Simulation summary

We ran r2SCAN meta-GGA on the recoil ejection of N from the surface of clean TiN(100) (kick 50° from the outward normal at a random open azimuth to the N atom, which has 5 N-Ti bonds to the surface and is outermost, 0.71 nm² cell at 0 K) and found that its mean length of its N-Ti bonds to the surface (before the kick) is 2.13 Å, its Bader charge of the kicked N (before the kick) is -1.74 e and its mean Bader charge of the Ti bonded to it (before the kick) is 1.76 e.